Computed values

r2SCAN+rVV10 run on cubic Al (111) on top of rhombohedral As (0001) finished: W_sep = 0.67 J/m^2, shortest interatomic distance across the interface = 2.65 Å, work function difference (film minus the substrate) = -0.29 eV
r2SCAN+rVV10 with HSE06 band edges run on orthorhombic SrTa2O6 (100)/rhombohedral LaAlO3 (10-14) interface finished: hole barrier from the film into the substrate = -0.62 eV, electron barrier from the substrate into the film = -1.06 eV
r2SCAN+rVV10 run on RuAl (110)/S-terminated Ti2SC (0001) (211 MAX structure) interface finished: W_sep = 2.22 J/m^2, metal–substrate work of adhesion Wa (not exceeding 2σ_metal) = 2.22 J/m^2, equilibrium wetting angle θeq = 100 degrees, interfacial distance = 2.01 Å
r2SCAN+rVV10 run on orthorhombic Ru2Si (100) on top of rhombohedral BaTiO3 (11-20) finished: shortest interatomic distance across the interface = 1.92 Å, interfacial dipole = 0.60 eV
r²SCAN run on film of Pt3Sn on 3C-SiC (001) finished: γ_int = 0.57 J/m^2
r2SCAN with HSE06 band edges run on V3Sn on diamond(111) (remark: this method failed its lab check) finished: n-type barrier height = 3.81 eV, p-type barrier height = 1.48 eV
r2SCAN+rVV10 with HSE06 band edges run on cubic Nb (110) on top of tetragonal InGaSb2 (100) [zincblende (110)] (remark: this method failed a lab check: a barrier's change between two metals on one substrate) finished: n-type barrier height = -0.28 eV, p-type barrier height = 0.39 eV
r2SCAN+rVV10 run on cubic RuAl (111) on top of orthorhombic CuSbS2 (001) (remark: this method failed a lab check: work of separation) finished: W_sep = 2.99 J/m^2
r2SCAN+rVV10 run on Fm-3m YSe(100) on P213 CoSi(100) finished: W_sep = 1.98 J/m^2, shortest interatomic distance across the interface = 2.51 Å, work function difference (film minus the substrate) = -1.45 eV
r2SCAN+rVV10 run on cubic GeTe (100) on top of cubic Ge (100) finished: shortest interatomic distance across the interface = 2.44 Å, interfacial dipole = 0.03 eV
r2SCAN+rVV10 run on tetragonal Cr5B3 (112) on top of monoclinic LaNbO4 (110) (remark: this method failed a lab check: work of separation) finished: W_sep = 1.81 J/m^2
dielectric-dependent PBE0 run on GaN–amorphous Sc0.7Al0.3O1.29N0.14 interface (remark: a learned potential made the glass) finished: calculated gate dielectric bandgap = 5.274 eV